Calculated properties

Calculations on Cs₂NaAlBrF₅ in I4mm, #107 with r²SCAN+D3(BJ) yield a harmonic mean of the directional hole effective masses of 1.022 m_e and a highest Γ-point phonon frequency of the simulation cell of 590.2 1/cm.